r²SCAN, with a core hole gives hexagonal Rh$_2$SiP$_2$ (P6$_3$/mmc, no. 194) (element: Rh) an average Rh 3d5/2 binding energy (core-hole method) of 307.77 eV and a range of Rh 3d5/2 core-level binding energies across sites of 0.00 eV.
r²SCAN, with a core hole gives CsCl-type MgRh (Pm$\bar{3}$m, no. 221) (element: Rh) an average Rh 3d5/2 binding energy (core-hole method) of 305.97 eV and a range of Rh 3d5/2 core-level binding energies across sites of 0.00 eV.
r²SCAN, with a core hole gives NdRh3P (P4mm) an average Rh 3d5/2 binding energy (core-hole method) of 306.73 eV and a range of Rh 3d5/2 core-level binding energies across sites of 0.21 eV.
r²SCAN, with a core hole gives tetragonal KRh$_2$P$_2$ (I4/mmm, no. 139) (element: Rh) an average Rh 3d5/2 binding energy (core-hole method) of 308.30 eV and a range of Rh 3d5/2 core-level binding energies across sites of 0.00 eV.